{"formula": "a-InGaZnO4 cooled at a rate of 270 × 10¹² K/s", "case": "In atom (with a share of the trapped electrons; neighbours O at 2.17, 2.22, 2.28 and 2.42 Å; nearest metal Zn at 2.64 Å; 1.41 Å from the defect) at an O vacancy (charge 0; the missing O was bonded to 2 In and 2 Zn; nearest metals In at 1.4 Å, Zn at 2.0 Å, Zn at 2.0 Å, Zn at 3.3 Å and Ga at 3.3 Å)", "xc": "HSE06 on r²SCAN geometries", "remark": "such values missed their lab check, which had only other elements; a learned potential made the glass; the structure isn't a minimum in HSE06; includes a lasting rearrangement of the glass; the sign means little, as η is near 1", "QCC C_Q for In-115 [MHz]": 182, "asymmetry parameter of the nuclear quadrupole interaction": 0.87}